aminated (001) surface of monoclinic HfO$_{2}$ with 3.8 bridging NH$_{2}$ and 3.8 bridging OH groups per nm², intact adsorbed O3, surface concentration Γ = 0.95 nm⁻² / r2SCAN on r2SCAN+rVV10 geometries (remark: the surface is metastable, as it has a lower form; at best metastable, as a reacted form is lower; a bond of the surface opens) / shift of the vacuum level by the adsorbate (relative to the adsorbate-free surface) 0.56 eV
hydrogen-passivated Si$_{0.5}$Ge$_{0.5}$(100)-2×1 surface (one H on each dimer atom), adsorbed product of the step Si-H* + SiH(NMe2)3 → Si-SiH(NMe2)2* + HNMe2, surface concentration Γ = 0.82 nm⁻² / r2SCAN on r2SCAN+rVV10 geometries (remark: one random arrangement of the alloy; the product may have lower forms) / shift of the vacuum level by the adsorbate (relative to the adsorbate-free surface) -0.43 eV
hydroxylated α-Al2O3(0001), with 15.3 bridging OH per nm², intact adsorbed Ti(OMe)4, coverage 0.73 per nm² / r2SCAN on r2SCAN+rVV10 geometries / shift of the vacuum level by the adsorbate (relative to the adsorbate-free surface) -0.19 eV
β-Si$_{3}$N$_{4}$ (0001) covered by 6.0 F and 6.0 NH per square nanometre, intact adsorbed TaCl5, surface concentration Γ = 0.67 nm⁻² / r2SCAN on r2SCAN+rVV10 geometries / shift of the vacuum level by the adsorbate (relative to the adsorbate-free surface) 0.11 eV
α-cristobalite SiO$_{2}$(101) with 4.9 Q³ silanols/nm², adsorbed product of the step O-MoCl4* + H2O2 → O-MoCl3(OOH)* + HCl (earlier: MoCl5 binds at O-H and loses Cl as HCl), surface concentration Γ = 0.61 nm⁻² / r2SCAN on r2SCAN+rVV10 geometries (remark: the product may have lower forms) / shift of the vacuum level by the adsorbate (relative to the adsorbate-free surface) 0.24 eV
hydroxylated MgO(111) (13.1 bridging OH/nm²), intact adsorbed ZnEt2, surface concentration Γ = 1.09 nm⁻² / r2SCAN on r2SCAN+rVV10 geometries / shift of the vacuum level by the adsorbate (relative to the adsorbate-free surface) 1.54 eV
bare monoclinic ZrO2(-111), intact adsorbed CF3COOH, coverage 0.75 per nm² / r2SCAN on r2SCAN+rVV10 geometries (remark: at best metastable, as a reacted form is lower; a bond of the surface opens) / shift of the vacuum level by the adsorbate (relative to the adsorbate-free surface) 0.47 eV
clean GaN(10$\bar{1}$0), intact adsorbed H2O2, surface concentration Γ = 1.01 nm⁻² / r2SCAN on r2SCAN+rVV10 geometries (remark: at best metastable, as a reacted form is lower) / shift of the vacuum level by the adsorbate (relative to the adsorbate-free surface) -0.20 eV